DFT results

Calculations on Nb₃Ru in Cmcm with HSE12 yield a density of electronic states g(E) within roughly 0.2 eV on either side of the Fermi level of 0.402 states/eV per atom.
With HSEsol, we obtain for TiPt₂CuAl₂(110) in P2/m (t_film = 7.5 Å) a density of electronic states g(E) within roughly 0.2 eV on either side of the Fermi level of 0.454 states/eV per atom.